First-principles data

phosphosilicate glass (PSG) with P:Si = 1:8 (Si32P4O74 model), reaction P-O + H2S → P-SH + H-O of one molecule with one P-O bond, at the transition state for a representative 1.56 Å P–O bond, attacked P coordinated by 4 O, leaving O by 1 P and 1 Si at 153° to the bond by r2SCAN+rVV10 (remark: the glass is a bond-switching model; other bonds change too; the highest of 2 saddles; a higher saddle may lie on the way) => net Bader charge of the phosphorus atom under attack 3.37 e, Bader effective charge of the departing O atom -1.53 e, Bader charge of the molecule-derived S -0.38 e, atoms-in-molecules (AIM) net charge of the transferred hydrogen 0.66 e